crystal & space group & case & method & remark & surface energy σ [J/m^2] \\
\hline
AlGaPd₆Ba₂ & R3̄, rhombohedral & (112̄0)-oriented surface, thickness t = 13.3 Å & HISS & doubtful: it includes the strain energy of another functional's geometry & 1.02 \\